rev-vdW-DF2//r2SCAN+rVV10 run on bare Co(0001), inhibitor layer of acetylacetone (enol) (bound by Hacac → C5H7O2* + ½ H2), 1.47 nm² cell (remark: r2SCAN+rVV10 missed its lab check on layers' densities and losses) finished: coverage at saturation, defined by site exhaustion or by further molecules gaining over 0.9 eV less than the first = 2.7 molecules per nm²
r²SCAN run on interstitial hydrogen in amorphous indium gallium zinc oxide (In:Ga:Zn = 1:1:2), charge -1, with H bonded to Zn at 1.67 Å, In at 1.88 Å, and 2.71 Å from the nearest O (remark: a learned potential made the glass; this method's wavenumbers just missed their lab check) finished: wavenumber of the stiffest harmonic H mode = 1595 cm-1, Bader atomic charge of H = -0.44 e
PBE0-D3(BJ)//ωB97X-D3(BJ) run on electron-induced heterolytic cleavage C2H3 → CH2C⁺ + H⁻ in the gas phase, parent molecule: vinyl radical (remark: not checked against measurements) finished: thermochemical threshold at 0 K = 14.12 eV
PBE0-D3(BJ) run on gas-phase reaction W(OMe)5 → WH(OMe)4 + HCHO (remark: not checked against measurements; the saddle lies below the separated products; the functionals disagree widely) finished: enthalpy of activation, ΔH‡, at T = 298 K for one step = 177.7 kJ/mol, ΔS‡ (298 K, 1 bar), one step = -25 J/(mol K)
ωB97M-V/SMD//B3LYP-D4 with no outer waters and a literature proton hydration energy run on the aqueous equilibrium [Zr(OH)4(H2O)2] + NO3⁻ + H⁺ ⇌ [Zr(NO3)(OH)3(H2O)2] + H2O, ligand, in any protonation state: nitrate (remark: not checked against measurements, and ωB97M-V/SMD's mean absolute error on binding constants is 8.1 log units) finished: logarithm of the equilibrium constant (log_10 K) at 25 °C = 3.5, standard Gibbs free energy of reaction at 25 °C = -20.0 kJ/mol
rev-vdW-DF2 run on the reaction Rh(CH3)(PF3)2* + H* → Rh(PF3)2* + CH4* on Rh(111) (remark: this method missed its lab check) finished: reaction barrier referenced to the separately adsorbed reactants = 0.63 eV
PBE0-D3(BJ) run on gaseous AuMe(PMe3) finished: d_Au-C (central atom-ligand bond) = 2.055 Å, d_Au-P (central atom-ligand bond) = 2.284 Å, central Au atomic charge from intrinsic atomic orbitals = 0.22 e, q_Bader(Au), central atom = -0.06 e
r2SCAN+rVV10 run on OH on S's site in free-standing monolayer 1T-ZrS2 (remark: depends on the cell's size; not checked against measurements) finished: formation energy when neutral (from O2 gas, H2 gas and α-S) = -1.86 eV
r2SCAN+rVV10 run on OSG (SiCOH) with one methyl group per three Si atoms (modeled as Si30C10O55H30), reaction Si-O + H2 → Si-H + H-O of one molecule with one Si-O bond, at one 1.63 Å bond picked for a low product, with the attacked Si bonded to 3 O and 1 C, and the leaving O to 2 Si at an angle of 145° to the bond (remark: this method missed its lab check on reaction energies; the glass is a bond-switching model) finished: energy change on reaction, starting from the free gas and the gas-free glass (negative when favoured) = 0.70 eV
harmonic transition-state theory on RPBE//rev-vdW-DF2 run on *Mo(NH2)Cl + *H → *Mo(NH2) + *HCl over Mo/N-terminated β-phase Mo2N(001) (remark: the saddle is only one stage's, and another may be higher; DFT didn't follow the whole path) finished: log10 of the reverse rate coefficient in s⁻¹ per surface site at 300 °C, for unit coverages of the reacting species = 10.2
transition-state theory on optB88-vdW//r2SCAN+rVV10 run on amorphous Al2O3 surface with an OH density of 7.2 nm⁻², reaction O-H* + MoO2Cl2 → O-MoO2Cl* + HCl at a full inhibitor layer of trichloro(propyl)silane (bound by Si(nPr)Cl3 + H* → SiC3H7Cl2* + HCl; 2.7 per nm²), less one molecule per cell,, 1.11 nm² cell, gas at 10 Pa (remark: not checked against measurements; a higher saddle may lie on the way; one patch of a glass that a learned potential made; the slab has a lower form; with estimated vibrations) finished: kB T² d ln k/dT for the reaction from the adsorbed state at 400 °C = 0.73 eV, common logarithm of the forward reaction rate coefficient (per second, from the adsorbed state) at 400 °C = 7.8, log10 of the backward rate constant (s⁻¹) at 400 °C = 8.6, base-10 logarithm of the reactive sticking coefficient, 400 °C = -2.2
r2SCAN ΔSCF run on beta-Si3N4, atom: N with 3 Si at 1.73 to 1.74 Å (remark: such values missed their lab check) finished: N 1s core-level binding energy shift relative to the average over N sites in the perfect crystal = 0.10 eV
rev-vdW-DF2//r2SCAN+rVV10 run on amorphous SiO2 with 4.1 Si-CH3 per nm², etch step (*O)2Si(CH3)2 + HF(g) + H2O(g) → (*O)2SiF(CH3) + CH4(g) + H2O(g) (HF replacing CH3, with H2O as the proton's relay), at the Si that starts bonded to O at 1.64, O at 1.65, C at 1.84 and C at 1.85 Å, whose 1.85 Å bond breaks, 1.45 nm² cell (remark: not checked against measurements; a better way to the gas may need less; may include the release of crowding strain; one patch of a glass that a learned potential made; one site of one small amorphous model) finished: total desorption energy of the two gaseous products = 0.45 eV
optB88-vdW//r2SCAN+rVV10 run on amorphous HfO2 surface with an OH density of 6.7 nm⁻², reaction O-H* + Hf(NMe2)4 → O-Hf(NMe2)3* + HNMe2 (Hf(NMe2)4 = tetrakis(dimethylamido)hafnium) at a full inhibitor layer of chlorotrimethylsilane (bound by SiMe3Cl + H* → SiC3H9* + HCl; 2.5 per nm²), less one molecule per cell,, 1.19 nm² cell (remark: not checked against measurements; one patch of a glass that a learned potential made) finished: reaction energy from the separated reactants to the adsorbed products = -1.71 eV, ΔE_rxn (separated reactants → separated products) = -1.54 eV
vdW-DF2 run on GaCl3 adsorbed on bare Ru(0001), coverage 0.99 per nm², intact (remark: at best metastable, as a reacted form is lower in r2SCAN+rVV10) finished: shortest Ga(adsorbate)-Ru(surface) bond length = 2.67 Å
ωB97X-D3(BJ) run on gaseous InCl2(OPh)⁺, doublet, cation of: dichloro(phenoxo)indium finished: Hirshfeld spin population on the phenoxo ligand = 0.99
B2GP-PLYP-D3(BJ)//ωB97X-D3(BJ) run on gaseous TaCl2Br3, name: tribromodichlorotantalum (remark: not checked against measurements) finished: vertical ionization energy = 10.22 eV, IP_ad (cation rearranges during geometry optimization) = 9.37 eV, vertical electron affinity = 2.32 eV, adiabatic electron affinity (AEA) = 2.55 eV, vertical detachment energy of the anion = 2.72 eV
HSE06-D3(BJ)//r2SCAN+rVV10 run on HfF4(100) surface, reaction Hf* + 4 F* + 2 H(Me2amd)(g) → Hf vacancy + HfF2(Me2amd)2(g) + 2 HF(g) (Me2amd = N,N'-dimethylacetamidinate) at a top Hf atom (originally bonded to 6 F), 1.52 nm² cell (remark: r2SCAN+rVV10 missed its lab check on which materials etch) finished: ΔE_rxn per atom removed (overall reaction) = 3.75 eV
B3LYP-D4/C-PCM with no outer waters run on [WO2F2(OH)2]2− in water, distorted octahedral, singlet finished: interatomic distance between bonded tungsten and fluorine atoms = 2.077 Å, tungsten–oxo bond distance = 1.761 Å, W–OH distance = 1.991 Å
r2SCAN+rVV10 run on perovskite SrTiO3 with 1 W substituting for Ti and 1 Sr vacancy per 8 formula units, lowest arrangement found, stress-free, space group R3, pseudocubic axes a ≤ b ≤ c (remark: this method missed its lab check; the cell is polar, so this may be a frozen ferroelectric's response; omits the quantum motion that keeps real SrTiO3 non-polar) finished: soft-mode frequency (E ∥ a) = 123 cm-1, frequency of the b-polarised soft phonon = 123 cm-1, frequency of the soft mode polarized along c = 123 cm-1, proportion of the ionic dielectric response along a arising from the soft phonon = 0.22, soft-mode fraction of the ionic dielectric tensor component ε_ion,bb = 0.22, fractional soft-mode contribution to ε_ion along c = 0.22
RPBE//rev-vdW-DF2 run on O loss from WO((CH3)3CN)* on the W(110) facet giving W((CH3)3CN)* + O* (remark: this method puts whole depositions too far uphill; a bond is so stretched that an adsorbate may be little more than its pieces; a ligand is bound by another atom than usual) finished: ΔE_rxn (species adsorbed separately) = 0.06 eV
rev-vdW-DF2//r2SCAN+rVV10 run on Si0.5Ge0.5(100)-(2×1) with one H per dimer atom, after I substitution of 3.3 H per nm², reaction H(surface) + HI(g) → I(surface) + H2(g), 1.23 nm² cell (remark: r2SCAN+rVV10 missed its lab check on metals; one random arrangement of the alloy) finished: mean reaction energy between zero coverage and this coverage = -1.01 eV, mean reaction energy between 1.6 nm⁻² and this coverage = -1.00 eV
HSE06 run on 4H-SiC, zinc atom occupying a silicon lattice site (ZnSi), 4H polytype, charge 0, spin 1, on the hexagonal site of Si, about Cs symmetry, nucleus: C with 4 Si at 1.89 to 1.90 Å, 5.43 Å from the atom with the most spin, mean of 2 alike finished: A(¹³C) principal value (smallest in magnitude) = 0.67 MHz, principal ¹³C hyperfine coupling constant of intermediate magnitude = 0.78 MHz, largest-magnitude principal component of the carbon-13 HFC tensor = 13.4 MHz, core polarisation term of the ¹³C isotropic HFCC = -4.74 MHz
B2GP-PLYP-D3(BJ)//ωB97X-D3(BJ) run on the gas-phase dissociative electron attachment e⁻ + SnCl(OEt) → Sn(OEt)⁻ + Cl (remark: not checked against measurements) finished: thermochemical threshold at 0 K = 3.27 eV